## MnSe4Y2 (space group Fd-3m)
DFT (r2SCAN) results
magnetic moment: 0.71 Bohr magnetons per atom